Calculated properties

amorphous SiO2 with 1.4 free OH per nm², ligand transfer O* + CF4 → O-CF3* + F*, which hands F to a top Si atom (originally bonded to 4 O), 1.45 nm² cell | transition-state theory on rev-vdW-DF2//r²SCAN+rVV10 (remark: not checked against measurements; a lower path may exist; one patch of a glass that a learned potential made; the site is in a strained three-membered ring; the surface is metastable, as it has a lower form) | base-10 logarithm of the forward rate per unoccupied site in s⁻¹, from the gas at 1 Torr, 150 °C -31.5 | base-10 logarithm of the forward rate per unoccupied site in s⁻¹, from the gas at 1 Torr, 250 °C -25.1 | base-10 logarithm of the forward rate per unoccupied site in s⁻¹, from the gas at 1 Torr, 350 °C -20.8 | common logarithm of the elementary-step rate constant in s⁻¹ at 150 °C, referenced to the adsorbed state -23.0 | common logarithm of the elementary-step rate constant in s⁻¹ at 250 °C, referenced to the adsorbed state -16.4 | common logarithm of the elementary-step rate constant in s⁻¹ at 350 °C, referenced to the adsorbed state -11.9
β-Si₃N₄(101̄0) with 4.5 × 10¹⁴ NH₂/cm² and 4.5 × 10¹⁴ NH/cm², etch step (*N)2SiF2 + HCl(g) → (*N)SiClF2 + *NH (HCl breaking the Si-N back bond; once the site has reacted with 1 HF), 1.32 nm² supercell | transition-state theory on HSE06-D3(BJ)//r²SCAN+rVV10 with a ωB97M-V cluster correction (remark: r2SCAN+rVV10 missed its lab check on barriers; a higher saddle may lie on the way; the saddle covers only a later part of the step) | log10 of the forward rate per vacant site (s⁻¹) from the gas at a reactant partial pressure of 1 Torr and 250 °C -10.9 | log10 of the forward rate per vacant site (s⁻¹) from the gas at a reactant partial pressure of 1 Torr and 600 °C -5.7
slab of Ge(111) whose top-layer atoms are each capped with one H, etch step (*Ge)SiBr3 + HCl(g) → *GeH + SiBr3Cl(g) (HCl breaking the last Si-Ge back bond), 1.25 nm² supercell | transition-state theory on rev-vdW-DF2//r²SCAN+rVV10 (remark: r2SCAN+rVV10 missed its lab check on barriers) | log10 of the forward rate per vacant site (s⁻¹) from the gas at a reactant partial pressure of 1 Torr and 25 °C -25.1 | log10 of the forward rate per vacant site (s⁻¹) from the gas at a reactant partial pressure of 1 Torr and 250 °C -13.1 | log10 of the forward rate per vacant site (s⁻¹) from the gas at a reactant partial pressure of 1 Torr and 600 °C -6.6 | decadic logarithm of the barrier-crossing rate constant in s⁻¹ from the adsorbed state at 25 °C -19.7 | decadic logarithm of the barrier-crossing rate constant in s⁻¹ from the adsorbed state at 250 °C -6.6
otherwise H-covered Si(110), reaction C2H4(g) → C2H4* (addition to dangling bonds; one C atom bonds to each site) at two top atoms that face each other across a trough (bare Si and bare Si), 1.25 nm² cell | transition-state theory on rev-vdW-DF2//r²SCAN+rVV10 (remark: r2SCAN+rVV10 missed its lab check on barriers; the saddle may be that of another motion) | log10 of the rate in s⁻¹ per unoccupied site for gas-phase reactant at 1 Torr crossing the barrier at 400 °C 3.3 | log10 of the rate in s⁻¹ per unoccupied site for gas-phase reactant at 1 Torr crossing the barrier at 600 °C 3.1 | log10 of the rate in s⁻¹ per unoccupied site for gas-phase reactant at 1 Torr crossing the barrier at 800 °C 3.0 | log10 of the rate in s⁻¹ per unoccupied site for gas-phase reactant at 1 Torr crossing the barrier at 1000 °C 3.0 | log k (base 10, s⁻¹) referenced to the adsorbed state, T = 400 °C 9.5 | log k (base 10, s⁻¹) referenced to the adsorbed state, T = 600 °C 10.1